| Compound | Space group | Case | Functional | Result |
|---|---|---|---|---|
| monoclinic MgZn5S2Se4 | Cm, no. 8 | -1.5% uniaxial strain along [001] | HSE06 | calculated E_g^dir 2.793 eV |
| trigonal InGa2TeSe2 | P3m1, no. 156 | +1.2% biaxial strain in the (0001) plane | HSE06+D3(BJ) | mean atomic volume 27 Å^3/atom |